Compound, Symmetry, System, lab value, Method, Remark, Calculated band gap [eV]
LaCuS2, "P3m1, trigonal", strained +0.75% in shear between [0001] and [1-100], -, optB86b-vdW, -, 1.76
SrCaPdGa, "Amm2, orthorhombic", -, -, HSE, -, 0.00
AgInGa2, Pmm2, -, -, WC, -, 0.00
B1 gallium mononitride, -, "under uniaxial strain of +2% in the [001] direction, other dimensions fixed", "unstrained GaN (2H, P63mc): band gap 3.44 eV (direct)", r²SCAN0, -, 2.71
Lu2O2Te, "P-3m1, trigonal", (10-10) in-plane biaxial strain of -1%, -, HSE, -, 1.04
Hf2ZrTe5Se, "Cm, monoclinic", -, -, optB88-vdW, -, 0.00
Mo2SnP, "Pmn21, orthorhombic", -, -, HSE, -, 0.00
KF2, "R-3m, rhombohedral", -, -, HSEsol, -, 2.67
Zn2SeTe, "I-42d, tetragonal", -, "ZnSe0.5Te0.5 (alloy, F-43m): band gap 2.12 eV", revTPSS, -, 1.38
vanadium(IV) sulfide, "R3m, rhombohedral", -, -, HSE06+D3(BJ), doubtful, 0.41
HfZrTi2S8, P3m1, -1% uniaxial strain along [11-20], -, HSE06+D3(BJ), -, 1.01
ScSbO4, "Cmmm, orthorhombic", -, -, GGA-PBEsol, -, 1.60
In4GaP2Sb3, "R3m, rhombohedral", (0001) in-plane biaxial strain of -1%, -, HSE, -, 0.00
Zr2S, P63/mmc, -, -, HSEsol, -, 0.00
Li2ScF5, "Immm, orthorhombic", under 6 GPa pressure, -, HSE, -, 8.47
GaAl3PN3, "Pm, monoclinic", -, -, HSE, doubtful, 0.35